PBEsol run on FePt2Ni (space group P4/mmm), Fe-site Ge (Ge_Fe), substitution level 1/8 finished: density of states within about 0.4 eV of the Fermi energy = 0.911 states/eV per atom, spin polarization around the Fermi energy = -51.32 %, total magnetic moment per cell = 33.95 μ_B, largest on-site spin moment = 3.192 μ_B
HSE06 run on W3Ni2N (space group P4_132), neutral N-on-Ni antisite (N_Ni), 24-atom simulation cell finished: density of states within about 0.4 eV of the Fermi energy = 0.386 states/eV per atom
MS-PBEl run on Mg2ScPd (space group Cmcm), Sc-site Ti (Ti_Sc), substitution level 1/6 finished: density of states within about 0.4 eV of the Fermi energy = 0.690 states/eV per atom
r2SCAN run on A15 W3Si finished: density of states within about 0.4 eV of the Fermi energy = 0.415 states/eV per atom
LDA run on 2H-NbS2, Nb-site Re (Re_Nb), 25% Re doping finished: density of states within about 0.4 eV of the Fermi energy = 0.630 states/eV per atom
HSE06 run on Ni5Si (space group Pmmn), neutral B interstitial, 24-atom cell finished: density of states within about 0.4 eV of the Fermi energy = 0.277 states/eV per atom, spin polarization around the Fermi energy = -13.20 %, total magnetic moment per cell = 10.55 μ_B, largest on-site spin moment = 0.865 μ_B
r2SCAN run on Sc2ZrNi4Si4 (space group Immm), Si-site Ge (Ge_Si) (9-fold site), 12.5% Ge doping finished: density of states within about 0.4 eV of the Fermi energy = 0.476 states/eV per atom
r2SCAN run on TaWMo4Al2 (space group R-3m), Ta-site Hf (Hf_Ta), substitution level 1/4 finished: density of states within about 0.4 eV of the Fermi energy = 0.937 states/eV per atom
r2SCAN run on TaSi2C3 (space group Cmc21) finished: density of states within about 0.4 eV of the Fermi energy = 0.236 states/eV per atom
rMS-RPBEl run on W2Mo5CrN8 (space group P3m1) finished: density of states within about 0.4 eV of the Fermi energy = 0.464 states/eV per atom
PBEsol run on Y2IrNiB2N2 (space group P-4m2), neutral Ir vacancy (V_Ir), 32-atom simulation cell finished: density of states within about 0.4 eV of the Fermi energy = 0.302 states/eV per atom
PBEsol run on Cu3AsS4 (space group P-43m), Be substituting for As, 1 in 4 finished: density of states within about 0.4 eV of the Fermi energy = 0.477 states/eV per atom
BEEF-vdW run on BaCaCoN2 (space group C2/m) finished: density of states within about 0.4 eV of the Fermi energy = 0.580 states/eV per atom, spin polarization around the Fermi energy = -49.53 %, largest on-site spin moment = 0.839 μ_B
PBEsol run on Sn3Ge3Si (space group Imm2), neutral Si interstitial, 28-atom cell finished: density of states within about 0.4 eV of the Fermi energy = 0.208 states/eV per atom
HSE06 run on TiTa2Ru6Al3 (space group P-3m1), Ta-site W (W_Ta), 12.5% W doping finished: density of states within about 0.4 eV of the Fermi energy = 0.313 states/eV per atom
r2SCAN run on Sc2Pt3CuSi4 (space group P-4m2), Pt-site Ag (Ag_Pt) (12-fold site), substitution level 1/12 finished: density of states within about 0.4 eV of the Fermi energy = 0.401 states/eV per atom
PBEsol run on HfTaW2Si2 (space group Fmm2) finished: density of states within about 0.4 eV of the Fermi energy = 0.662 states/eV per atom
PBEsol run on Cu3AsSe4 (space group P-43m), As-site P (P_As), substitution level 1/8 finished: density of states within about 0.4 eV of the Fermi energy = 0.433 states/eV per atom
BEEF-vdW run on Ag4Zn2Ga5 (space group C2/m) finished: density of states within about 0.4 eV of the Fermi energy = 0.311 states/eV per atom
r2SCAN+rVV10 run on Ti6Ni3AgAl2 (space group I4mm) finished: density of states within about 0.4 eV of the Fermi energy = 1.056 states/eV per atom
r2SCAN run on LaAuGe (space group P-6m2) finished: density of states within about 0.4 eV of the Fermi energy = 0.554 states/eV per atom
HISS run on TaNbMo2Co10Al2 (space group Imm2) (remark: doubtful: the cells may differ in a second way, such as a distortion that only some of them made, so their differences needn't come from the stated change) finished: density of states within about 0.4 eV of the Fermi energy = 0.341 states/eV per atom, mixing enthalpy with respect to Amm2 TaMoCo5Al and Amm2 NbMoCo5Al = -5.381 meV per atom
PBEsol run on ZrAg2In (space group P4mm), neutral Ag-on-In antisite, 32-atom cell finished: density of states within about 0.4 eV of the Fermi energy = 0.634 states/eV per atom
PBEsol run on CoIn2Cu2 (space group Fmmm) finished: density of states within about 0.4 eV of the Fermi energy = 0.857 states/eV per atom, spin polarization around the Fermi energy = -54.70 %, largest on-site spin moment = 1.310 μ_B